DFT results

PBE0 predicts that RbKNaAs [#216] has a volume per atom of 30 Å^3/atom.